{"formula": "Ga4PtRhSr2", "sg": "#38", "xc": "r²SCAN", "plasma frequency [eV]": 4.25, "rms Fermi velocity [×10⁵ m/s]": 5.70, "resistivity times mean free path [×10⁻¹⁶ Ω m²]": 16.5, "lowest plasma frequency [eV]": 3.17, "highest plasma frequency [eV]": 4.79, "resistivity times mean free path along best axis [×10⁻¹⁶ Ω m²]": 13.6}
{"formula": "Cu2La2CaO6", "sg": "#139", "xc": "r2SCAN shifted to the HSE06 gap", "onset of direct absorption at 1 per μm [eV]": 3.46, "calculated onset above band gap [eV]": 0.53, "onset of direct absorption at 10 per μm [eV]": 3.47, "direct absorption at 589 nm [per μm]": 0.00, "efficiency of an ideal solar cell 0.5 μm thick by direct absorption [%]": 1.2}
{"formula": "Ni2LuB2", "sg": "#15", "xc": "r²SCAN", "unscreened plasma energy of free electrons [eV]": 3.54, "least unscreened plasma energy over polarisations [eV]": 2.70, "lowest plasmon [eV]": 17.23, "plasmonic quality −ε1/ε2 at 633 nm": 0.10, "sunlight absorbed by an opaque piece [%]": 44, "daylight through a 10 nm film [%]": 29}
{"formula": "La2Al3Ge", "sg": "R-3m", "xc": "r²SCAN", "mean Bader basin volume (La) [Å³]": 23.2, "mean Bader basin volume (Al) [Å³]": 19.8, "mean Bader basin volume (Ge) [Å³]": 26.9}